a-In–Ga–Zn–O with cation ratio In:Ga:Zn = 2:3:1, In atom (bonded to 5 O; 3.14 Å from the defect) at an O vacancy (charge 0; the missing O was bonded to 1 In and 2 Ga; nearest metals Ga at 1.6 Å, In at 1.7 Å, Ga at 2.2 Å, Zn at 2.9 Å and In at 3.1 Å) | LAK on r2SCAN geometries (remark: such values missed their lab check, which had only other elements; a learned potential made the glass) | quadrupole coupling C_Q of ¹¹⁵In: 137 MHz
a-In–Ga–Zn–O with cation ratio In:Ga:Zn = 2:1:2, Zn atom (bonded to 4 O; 3.67 Å from the defect) at interstitial H (charge -1; as H on metal; nearest metals Zn at 1.7 Å, Ga at 2.0 Å, Zn at 2.0 Å, Ga at 3.1 Å and Zn at 3.2 Å) | r2SCAN (remark: such values missed their lab check; a learned potential made the glass; usually not the lowest form at this charge; the sign means little, as η is near 1) | quadrupole coupling C_Q of ⁶⁷Zn: -17.1 MHz | field-gradient asymmetry η: 0.92
β-Si3N4(0001) (NH2: 6.0 nm⁻², NH: 6.0 nm⁻²), band of the rock of NH2 bonded to Si (mixed with the motion of the slab's own bonds; 7 modes per cell) at the reacting site before the step N-H* + MoCl5 → N-MoCl4* + HCl, 1.5 nm² cell | rev-vdW-DF2 (remark: such values missed their lab check in r2SCAN+rVV10) | harmonic wavenumber (intensity-weighted mean): 863 cm-1
O vacancy with 2 added H near the a-HfO2/a-SiO2 interface (model 2), 0.3 Å into the amorphous HfO2 from interface 1 | r2SCAN (remark: one site in one model; a lower structure may be missing; the passivant doesn't stay bonded at the defect; includes a wider rearrangement of the stack; an unsure charge correction; not checked against measurements) | binding energy (positive if bound) relative to 2 free H atoms (Fermi level at the VBM of amorphous HfO2): 8.68 eV
dissociation of adsorbed SiHCl3 into SiHCl2* and Cl* on Si-terminated NbSi2(10-12) bearing 7.8 CH3 per nm², 1.53 nm² cell | rev-vdW-DF2 (remark: the barrier may be too high, as the path starts above the reactants' lowest state; the surface itself rearranges; the layer rearranges into a higher form than its reference, and a lower one may exist; may include a further rebuilding of the surface; the barrier may be too low, as DFT didn't follow the whole path) | Si-Cl distance in the transition state (breaking bond): 3.05 Å | magnitude of the transition state's imaginary frequency (rigid slab): 36 cm-1 | net Bader charge on the adsorbate in the transition state: -0.92 e | zero-point correction to the forward barrier: -0.06 eV
bare Ge(100) in the p(2×2) buckled-dimer reconstruction, intact adsorbed dicobalt hexacarbonyl tert-butylacetylene, coverage 0.78 per nm² | r2SCAN on r2SCAN+rVV10 geometries (remark: partly dissociated, with a bond stretched by over 18%) | shift of the vacuum level by the adsorbate (relative to the adsorbate-free surface): 0.09 eV
non-crystalline In-Ga oxide of metal composition In:Ga = 3:1, In atom (with a share of the trapped electrons; neighbours O at 2.18, 2.24, 2.29 and 2.33 Å; nearest metal In at 3.00 Å; 2.67 Å from the defect) at an O vacancy holding one H (charge -1; as H on metal; the missing O was bonded to 3 In and 1 Ga; nearest metals In at 2.1 Å, In at 2.2 Å, Ga at 2.5 Å, In at 2.7 Å and In at 3.6 Å) | r2SCAN (remark: not checked against measurements; a learned potential made the glass; it may ionize in a larger cell; metals trap two of the electrons, and in HSE06 such forms are almost never as stable as charge +1; without the cell's charged background, about 0.2 eV higher per unit of positive charge; with the core hole its sign may differ) | initial-state In 1s binding-energy shift (relative to its element's mean in the defect-free film): 0.40 eV | initial-state In 1s binding-energy shift (relative to the same atom without the defect): 0.01 eV
O diffusion toward the bulk at the Ru(10-11) surface, the most weakly bound atom of an adsorbed layer of 10.6 O atoms/nm² (7 per cell), with the others left on the surface, from its most stable site up to 2.15 Å deep to that 2.15 to 4.3 Å deep | rev-vdW-DF2 + harmonic transition-state theory (remark: not checked against measurements; a host atom moved far off its site) | log10 of the rate constant in s⁻¹ (200 °C): -8.6 | log10 of the rate constant in s⁻¹ (300 °C): -4.8 | log10 of the rate constant in s⁻¹ (400 °C): -2.2
Si–Br bond cleavage by F⁻ in Si(SiH3)3–Br (a cluster model of halogen-etched silicon) in aqueous solution, 4 further explicit waters, etchant at 1 mol/L, associative path | r2SCAN-D4/SMD//B3LYP-D4 (remark: this method missed its lab check) | Gibbs energy of the intermediate relative to the separated reactants (adduct, 25 °C): -31.1 kJ/mol | Gibbs energy of the product complex relative to the separated reactants (25 °C): -34.6 kJ/mol
one He atom on free-standing monolayer 1H-MoS2 with a vacancy of one Mo and all its six S neighbours, at the transition state for passing through | RPBE-D3(0) on r2SCAN+rVV10 geometries | net spin moment: 6 μB
added Ir atom in a-Y2O3, charge +1, mean over cells | r2SCAN (remark: a learned potential made the glass) | Bader charge of Ir (at the start of migration): 0.33 e | net spin moment (at the start of migration): 0.0 μB | distance from Ir to its nearest atom (at the start of migration): 2.01 Å | strain energy of the glass (at the start of migration): 1.42 eV
Y/Cl co-substituted tetragonal Hf0.5Zr0.5O2 of space group P42/nmc, with Y on 6.25% of cation sites and Cl on 3.12% of anion sites, stress-free, one quasi-random Hf15Zr15Y2O62Cl2 cell | HSE06 (remark: the same calculation in r2SCAN+rVV10 missed its lab check; the tetragonal cell is distorted, and is tetragonal only on average) | mean static permittivity (at fixed strain): 47.0 | lowest principal static permittivity (at fixed strain): 19.8 | middle principal static permittivity (at fixed strain): 51.9 | highest principal static permittivity (at fixed strain): 69.2
Cl diffusion into the Al/Ni-terminated NiAl(110) surface, 1.4 Cl atoms/nm², from its most stable site on the surface to that 2.15 to 4.3 Å deep | r2SCAN+rVV10 + harmonic transition-state theory on rescaled rev-vdW-DF2 geometries and vibrations (remark: not checked against measurements; the saddle leads to a state with a displaced host atom) | log10 of the rate constant in s⁻¹ (200 °C): -68.4 | log10 of the rate constant in s⁻¹ (300 °C): -54.4 | log10 of the rate constant in s⁻¹ (400 °C): -44.5
bare MgO (100) substrate, surface O atom (bonded to 4 Mg, and to Sn of the adsorbate; 0.4 Å above the adsorbate-free surface's top heavy atom) beside intact adsorbed Sn(NMe2)4, coverage 0.71 per nm² | HSE06 ΔSCF on r2SCAN+rVV10 geometries (remark: its lab check passed, but had no case like this) | core-level O 1s binding energy (from the vacuum level of the adsorbate-free surface, calibrated to one measured line): 533.97 eV | core-level O 1s binding-energy shift (relative to the substrate's own line): 0.28 eV
uncoated TiN(100) substrate, ordered monolayer of the alcohol C12H26O (R-OH → RO* + ½ H2, R = dodecyl), 3.2 molecules per nm², 2 per cell | optB88-vdW on rev-vdW-DF2 geometries (remark: this kind of calculation missed its lab check; such changes were mostly too negative; noisy by about 0.05 eV) | change in work function on coating: 0.12 eV
aqueous cleavage of the Ge-S bond of Ge(OH)3-SGeH3 (a cluster model of sulfur-passivated germanium) by HF, 3 further explicit waters, etchant at 1 mol/L, associative path | ωB97M-V/SMD//B3LYP-D4 (remark: this method missed its lab check) | Gibbs energy of the reactant complex relative to the separated reactants (25 °C): 20.4 kJ/mol | Gibbs energy of the first transition state relative to the separated reactants (Ge-F forms and H transfer, 25 °C): 46.2 kJ/mol | Gibbs energy of the first intermediate relative to the separated reactants (adduct, 25 °C): 29.3 kJ/mol | Gibbs energy of the second transition state relative to the separated reactants (H transfer, 25 °C): 70.2 kJ/mol | Gibbs energy of the second intermediate relative to the separated reactants (adduct, 25 °C): 54.5 kJ/mol
4H-SiC [P63mc], Al on C's site, on the hexagonal site of C, net spin 1 μB at charge 0 and 0 μB at charge -1, in a metastable form at charge -1 | DD-r2SCAN (remark: the same atoms are lower as another defect; such values missed their lab check) | emission width at 0 K (electron capture at charge 0): 0.40 eV | emission width at 0 K (hole capture at charge -1): 0.38 eV
near-interface O vacancy in interface model 2 of GeO2 on Ge(001), 1.5 Å into the Ge from interface 1, total charge 0, reaction: Ge-Ge + H2 → Ge-H + H-Ge | r2SCAN + harmonic transition-state theory (remark: one path at one site in one model; only H's modes are counted; no tunnelling; not checked against measurements) | kinetic isotope effect on the forward rate, hydrogen over deuterium (at 125 °C): 2.5 | kinetic isotope effect on the forward rate, hydrogen over deuterium (at 400 °C): 2.2
an S vacancy with added O near the interface of amorphous SiO2 on monolayer MoS2, 1.5 Å into the monolayer MoS2 from interface 1 | HSE06+D3(BJ) (remark: one site in one model) | net spin moment (charge state 0): 0.00 μB | length of the O atom's shortest bond, to Mo (charge state 0): 2.047 Å | intrinsic atomic orbital (IAO) charge of the O atom (charge state 0): -0.68 e
product complex of the gas-phase protolysis MnCp2 + CH3OH → Mn(CH3O)Cp + CpH, sextet | ωB97X-D3(BJ) | Mn-C distance (bond that the reaction breaks): 2.70 Å | Mn-C Mayer bond order (bond that the reaction breaks): 0.39 | H-O distance (bond that the reaction breaks): 2.21 Å | H-O Mayer bond order (bond that the reaction breaks): 0.02 | Mn-O distance (bond that the reaction forms): 1.88 Å | Mn-O Mayer bond order (bond that the reaction forms): 0.75
bare (111)-oriented platinum surface, ordered monolayer of the carboxylic acid C12H24O2 (R-COOH → RCOO* + ½ H2, R = undecyl) | r2SCAN+rVV10 on rev-vdW-DF2 geometries (remark: not checked against measurements; a small difference, which magnifies errors) | reaction energy per added molecule (on going from 3.75 to 4.28 per nm², negative if favourable): -1.4 eV | reaction energy per added molecule (on going from 4.28 to 5.00 per nm², negative if favourable): -1.3 eV
AlH(CH3) adsorbed on Al-terminated Al3Ta(110) precovered with 17.9 Ta per nm², 1.4 nm² cell | rev-vdW-DF2 (remark: an adsorbed state may be short-lived) | net Bader charge on the adsorbate: -0.54 e | work function change on adsorption: -0.08 eV | highest harmonic wavenumber of the adsorbate: 3015 cm-1
cleavage of the Ti–O bond by aqueous F⁻ in the Ti(OH)3-OTi(OH)3 cluster model of TiO2, 4 further explicit waters, etchant at 1 mol/L, a path on which the metal first binds the new group | r2SCAN-D4/SMD//B3LYP-D4 (remark: this method missed its lab check; the metal has fewer neighbors than in many solids, so may react far more easily than its film; the metal may hold too few waters; ωB97M-V's barriers on metals are below measured ones; forms with a further bridge, which can be much lower, were left out) | Gibbs energy barrier at 25 °C (largest rise from the reactants or any minimum reached first): 39.6 kJ/mol | log10 of the Eyring rate per bond in s⁻¹ (25 °C, 1 mol/L of etchant): 5.8
H-terminated C(001)-2×1 diamond, reaction SiH3(g) + H* → SiH4(g) (abstraction by a radical) at a surface C atom, 1.01 nm² cell | transition-state theory on ωB97M-V//r2SCAN+rVV10 (remark: r2SCAN+rVV10 missed its lab check on barriers) | log10 of the rate of crossing the barrier in s⁻¹ (from the gas at 1 Torr, per free site, 700 °C): 0.8 | log10 of the rate of crossing the barrier in s⁻¹ (from the gas at 1 Torr, per free site, 900 °C): 1.5 | log10 of the rate of crossing the barrier in s⁻¹ (from the gas at 1 Torr, per free site, 1100 °C): 2.0
SiH3N(CH3)2* → N(CH3)2* + SiH3* on Si-terminated TaSi2(10-12) with 7.9 CH3 nm⁻² preadsorbed, 1.53 nm² cell | r2SCAN+rVV10//rev-vdW-DF2 (remark: the same calculation in rev-vdW-DF2 missed its lab check on clean surfaces' barriers; the layer has a lower arrangement that the search missed; the saddle has no imaginary mode on a rigid slab; the surface itself rearranges; the layer rearranges into a higher form than its reference, and a lower one may exist) | energy of the transition state relative to the gas-phase reactant: 0.99 eV
initially bare m-WO3(001) after substitution of 0.9 O/nm² by 2 F per O removed, reaction O(surface) + F2(g) → 2 F(surface) + 1/2 O2(g), 1.08 nm² cell | HSE06//r2SCAN+rVV10 (remark: not checked against measurements) | mean reaction energy (from zero up to this coverage): -3.81 eV
ZrAl3 thermal ALD with an ABC sequence of ZrI4, AlCl3 and H2 on Al-terminated D0₂₃-ZrAl3(110), doses: 10 Pa for 2 s then 100 Pa for 10 s then 100 Pa for 10 s, with 5 s purges | a mean-field microkinetic model on r2SCAN+rVV10//rev-vdW-DF2 (worse than guessing on published processes) (remark: this model missed its lab check; no growth of ZrAl3, with solid ZrCl2 favoured; that may be false, as this functional puts deposition too far uphill) | net Al growth per cycle (200 °C): 0.00 atoms/nm² | net Zr growth per cycle (200 °C): 0.00 atoms/nm²
pristine (001) facet of m-HfO2, surface O atom (bonded to 2 Hf, and to Si of the adsorbate; 0.1 Å above the adsorbate-free surface's top heavy atom) beside reacted SiHMe3 (split into C3H9Si (on Hf and O) and H (on Hf)), coverage 0.95 per nm² | r2SCAN ΔSCF on r2SCAN+rVV10 geometries (remark: its lab check passed, but had no case like this; the surface is metastable, as it has a lower form; other products may be lower) | core-level O 1s binding energy (from the vacuum level of the adsorbate-free surface, calibrated to one measured line): 536.98 eV | core-level O 1s binding-energy shift (relative to the substrate's own line): 0.93 eV | initial-state part of the O 1s shift (relative to the substrate's own line): 0.39 eV | final-state (screening) part of the O 1s shift (relative to the substrate's own line): 0.54 eV
HfO2:(Y,V) in the polar Pca2₁ phase, on 9.38% and 9.38% of cation sites respectively, stress-free, one quasi-random Hf26Y3V3O64 cell | LDA (remark: linear only in small fields; functionals disagree widely) | mean static permittivity (at fixed strain): 32.5 | static permittivity along the long axis a (at fixed strain): 27.8 | static permittivity along b (at fixed strain): 34.8 | static permittivity along the polar axis c (at fixed strain): 34.9
non-crystalline In-Zn oxide of metal composition In:Zn = 1:5, O atom (bonded to 1 In and 3 Zn; 3.76 Å from the defect) at an O vacancy (charge 0; the missing O was bonded to 1 In and 3 Zn; nearest metals Zn at 1.7 Å, Zn at 1.9 Å, Zn at 2.0 Å, In at 2.6 Å and Zn at 3.1 Å) | HSE06 on r2SCAN geometries (remark: such values missed their lab check; a learned potential made the glass; it may ionize in a larger cell) | quadrupole coupling C_Q of ¹⁷O: -1.18 MHz
titanium diboride [P6/mmm], one excess Mo atom, having taken the site of one Ti, which it pushed off | r2SCAN | Bader charge of Mo: 0.86 e | magnetic moment of Mo: 0 μB | relaxation volume: 20.8 Å³ | shortest Mo-B distance: 2.32 Å | shortest Mo-Ti distance: 2.45 Å
(101) surface of α-cristobalite SiO2 with 4.9 Q³ silanols/nm², band of the O-H stretch of weakly hydrogen-bonded OH bonded to Si (the higher in wavenumber of 2 such; 2 modes per cell) at the reacting site before the step O-H* + Hf(NEtMe)4 → O-Hf(NEtMe)3* + HNEtMe, 1.6 nm² cell | PBEsol (remark: such values missed their lab check in r2SCAN+rVV10) | harmonic wavenumber (intensity-weighted mean): 3588 cm-1